Calculated properties

According to MEAM (force field), Ca3Mg in No. 63 (uniaxial strain ε = +0.75% along [001]) has a strain energy E_s of 0.204 meV per atom and a uniaxial tensile stress (negative in compression) of 0.232 GPa. At the PBEsol level, Fr2TeCl6 in No. 225 (+0.8% isotropic strain within the (110) plane) (remark: doubtful) shows a CBM effective mass of 0.66 m₀. At the PBEsol level, a two-dimensional structure of C3NH5Br (remark: doubtful) shows a harmonic mean of the directional hole effective masses of 2.865 m₀. According to rVV10, ordered Ta0.5Nb0.5Te2 in No. 160 has a DOS within ~0.2 eV of E_F of 0.789 states/eV per atom, an isotropic shear modulus μ (Hill approximation) of 24.02 GPa, a Young's modulus E in the Hill approximation of 59.79 GPa, an elastic tensor component C11 of 102.1 GPa, an elastic tensor component C12 of 28.28 GPa and an elastic tensor component C13 of 17.92 GPa. According to HSE06, Ca2Ag7AuP4 in No. 6 (+2.4% isotropic strain within the (001) plane) has a theoretical electronic band gap of 0.00 eV. According to HSE06, K2PbTa2O7 in I4/mmm has a CBM effective mass of 0.47 m₀. According to r2SCAN, Zr2Nb2Ge3 in No. 12 has an average volume per atom of 18.5 Å³ per atom. According to PBEsol+D3(BJ), RbNa2Ag3P2 in No. 166 (remark: doubtful) has a CBM effective mass of 0.10 m₀. At the HSE06 level, Pb7STe6 in No. 12 shows a theoretical lowest direct bandgap of 1.065 eV. At the r2SCAN0+SOC level, NaAu3ZrSe2S2 in No. 35 shows a theoretical electronic band gap of 1.68 eV. According to BLYP, perovskite LaNiO3 in No. 167 (+1.5% isotropic strain within the (0001) plane) has a DOS within ~0.2 eV of E_F of 0.381 states/eV per atom. According to WC, IrBiTe in No. 31 has a DOS within ~0.2 eV of E_F of 0.186 states/eV per atom. At the PET-OMat-S (machine-learned potential) level, Ba2IrCuAl4 in Amm2 shows a formation energy per atom of -0.42 eV/atom. According to HSE03, LiHg2InSe2S2 in No. 81 (+2% isotropic strain within the (001) plane) has a theoretical lowest direct bandgap of 1.281 eV. At the PBEsol level, CaYB2S6 in R-3 (at 1.5 GPa) shows an average volume per atom of 21.5 Å³ per atom. According to PBEsol, Cu3NbTe4 in I-42m has a formation energy per atom of -0.01 eV/atom. At the HSE06 level, PtPd2Zn6 in No. 12 shows a DOS within ~0.2 eV of E_F of 0.207 states/eV per atom. At the EAM (force field) level, CoNi5 in No. 189 (-2% isotropic strain within the (0001) plane) shows a strain energy E_s of 11.42 meV per atom and an average of the two in-plane principal stresses (tension taken as positive) of -8.666 GPa. According to HSE06, In5Ga2P5As2 in No. 44 has a theoretical lowest direct bandgap of 1.158 eV. According to r2SCAN, Ru2Sn3Pb in No. 42 has a DOS within ~0.2 eV of E_F of 0.666 states/eV per atom, an isotropic shear modulus μ (Hill approximation) of 61.36 GPa, a Young's modulus E in the Hill approximation of 157.8 GPa, an isotropic Poisson ratio (VRH) of 0.286, a speed of sound (longitudinal, polycrystalline) of 4.409 km s⁻¹ and an isotropic aggregate V_S of 2.415 km s⁻¹. At the LDA level, MgZrCoIn in No. 216 shows a lowest ω_opt(Γ) (< 0 if imaginary) of 157.0 1/cm. At the PBEsol level, Rh5Ge in C2/m shows an average Rh-site bond length (first coordination sphere) of 2.750 angstrom. According to HSE06, ordered Sc2Sn0.5Si0.5S in No. 119 has a formation energy per atom of -1.33 eV/atom. At the r2SCAN level, ordered Sn0.5Ge0.5Se in No. 166 shows an a-axis lattice constant of 4.107 angstrom, a length of lattice vector c of 20.21 angstrom, a ρ_calc of 5.895 g/cc and a nearest-neighbor distance averaged over all atoms of 2.876 angstrom. According to PBEsol, Cd3Zn4Te7 in No. 8 has a harmonic mean of the directional hole effective masses of 0.175 m₀, an isotropic shear modulus μ (Hill approximation) of 19.05 GPa, a Young's modulus E in the Hill approximation of 50.22 GPa, an isotropic Poisson ratio (VRH) of 0.318 and a speed of sound (longitudinal, polycrystalline) of 3.505 km s⁻¹. At the r2SCAN+D3(BJ) level, C10Br8N2 in No. 14 shows an average volume per atom of 20.8 Å³ per atom. According to SCAN0, AgAlGeS4 in No. 82 (uniaxial strain ε = -2% along [001]) has a theoretical lowest direct bandgap of 4.353 eV and a median optical transition energy of 7.894 eV. According to r2SCAN, LiOsCl6 in No. 166 (external pressure of 1 GPa) has an a-axis lattice constant of 6.543 angstrom, a length of lattice vector c of 17.91 angstrom, a ρ_calc of 3.075 g/cc, a nearest-neighbor distance averaged over all atoms of 2.469 angstrom and an average Cl-site bond length (first coordination sphere) of 2.299 angstrom. At the PET-OMat-S (machine-learned potential) level, V4PbC2As in P-6m2 (on the lattice of V4GaC2As) shows an incompressibility of 236 GPa. According to SevenNet-l3i5+D3(BJ) (machine-learned potential), HfSn4Se10 in P-3m1 has an incompressibility of 32 GPa. According to PBEsol, CsTaBr3 in No. 194 has an average volume per atom of 30.4 Å³ per atom. According to r2SCAN, TaMo2W3Al2 in No. 5 has an a-axis lattice constant of 7.057 angstrom, a lattice parameter b of 7.058 angstrom, a length of lattice vector c of 5.015 angstrom, a ρ_calc of 13.01 g/cc, a nearest-neighbor distance averaged over all atoms of 2.571 angstrom and an angle between the a and c axes of the conventional cell of 90.03 °.